DFT results

Within r2SCAN meta-GGA, an Oᵢ-W(Hf) pair in monoclinic HfO₂ (remark: W_Hf–O_i(+2) is lower with its parts further apart) is found to have a metastable transition level above valence band (+3/+2) of -0.04 eV. Within r2SCAN meta-GGA, Sr on La's site next to a vacancy of Al in rhombohedral LaAlO3 (space group R-3c) (remark: a level of Sr_La–v_Al may be missing) is found to have a metastable transition level above valence band (-1/-2) of 0.67 eV, a metastable transition level above valence band (-2/-3) of 0.35 eV and a metastable transition level above valence band (-3/-4) of 0.49 eV.